Formula	Symmetry	Functional	Result
Ba4Nb2O9	P321	DFT-HSE06	calculated E_g (direct) 5.33 eV; calculated band gap with SOC 5.25 eV; density ρ 5.66 g/cm³; energy above the lowest-energy combination of other phases -43 meV per atom
LiGdCl4	I41/a	DFT-r2SCAN	density ρ 3.68 g/cm³; energy above the lowest-energy combination of other phases 1 meV per atom; cohesive energy per atom 4.22 eV/atom
lutetium molybdenum silicide (LuMoSi)	Pnma	DFT-r2SCAN	V/N 18.0 A^3/atom
hafnium tungsten nitride (Hf4WN4)	I4/m	the Boltzmann equation for a metal (on r2SCAN's electron-phonon coupling, with PBEsol's spin-orbit correction)	electron mean free path λ at 300 K (r2SCAN, with any SOC correction) 8.4 nm; intrinsic (phonon-limited) resistivity ρ_e-ph at T = 300 K (r²SCAN plus SOC correction, if any) 39.36 μΩ·cm; r2SCAN resistivity of a square wire of width 8 nm at 300 K, including any spin-orbit correction 56.2 μΩ·cm; Drude momentum relaxation time of electrons at 300 K in r2SCAN, with any spin-orbit coupling correction included 10.4 fs; ratio of the resistivity along the least conductive direction to that along the most conductive 2.53; lowest principal resistivity ρ_min at 300 K (phonon scattering only) 31.43 μΩ·cm